DFT results

Crystal & Symmetry & Case & Functional & Remark & Result & expt. \\
\hline
fcc Pd & - & substitutional rhenium dopant (Re$_{Pd}$), 6.25% Re doping & DFT (r2SCAN) & - & a-axis lattice constant 3.898 Å; ⟨d⟩ from the doped site to its 12 NNs 2.715 Å; change in cell volume per atom -0.833 % & - \\
Y$_4$ScSb$_5$ & I4/m & (100) surface plane, 9.6 Å thin film & DFT (PBEsol) & - & surface energy γ 0.88 J/m² & - \\
GeS$_2$ & I$\bar{4}$2d & - & DFT (PBEsol) & - & calculated largest spacing between adjacent energy levels near the Fermi level 2.329 eV; calculated gap between the highest occupied and lowest unoccupied levels 2.329 eV & GeS2 (amorphous): optical gap = 3.07 eV (298 K, Tauc gap) \\
Ti$_6$PdSn & Pm$\bar{3}$ & - & DFT (PBEsol) & - & DOS within ~0.4 eV of E$_F$ 1.208 states/eV per atom & - \\
Mn$_2$Rh$_3$Sb & P$\bar{3}$m1 & (10$\bar{1}$0) surface plane, 3.8 Å thin film & hybrid DFT (HSE06) & - & total magnetic moment per atom 1.72 Bohr magnetons per atom & - \\
NaScS$_2$ & R$\bar{3}$m & (11$\bar{2}$0) surface plane, 5.6 Å thin film & hybrid DFT (HSE06) & - & conduction band minimum below the vacuum level 2.86 eV & - \\
Hf$_3$Zr$_4$Sc$_5$Co$_2$Bi$_4$ & Amm2 & - & DFT (r2SCAN) & - & mean Sc–neighbor distance (2 nearest neighbors) 2.604 Å & - \\
ScIrSn & P4/nmm & Ti substituting for Sc, 1 in 8 & OFR2 & doubtful: the average over energy may be far from the value at the Fermi level itself, and can even change the other way & DOS within ~0.4 eV of E$_F$ 0.473 states/eV per atom & - \\
In2Ga3Sb5 & F222 & - & DFT (r2SCAN) & - & a-axis lattice constant 6.291 Å; lattice parameter b 6.292 Å; length of lattice vector c 31.64 Å & - \\
Hf6GaP2 & P-62m & (10-10) surface, 18.5 Å film & hybrid DFT (HSE06) & - & calculated band gap E$_g$ 0.00 eV & - \\
InAlPSb & R3m & neutral phosphorus vacancy (V$_{P}$) (next to 4 Al), calculated in a cell of 32 atoms & r2SCAN+D3(BJ)-ATM & - & calculated gap between the highest occupied and lowest unoccupied levels 0.000 eV & - \\
Cr3Pt5 & Cmmm & - & DFT (r2SCAN) & - & calculated band gap E$_g$ 0.00 eV & - \\